At the r2SCAN level, In3PdNb12 (space group Pmmm) shows an absorption of a small sphere in water (400 to 700 nm) of 12 μm²/μm³ and an absorption of a small sphere in water (700 to 1350 nm) of 3.7 μm²/μm³.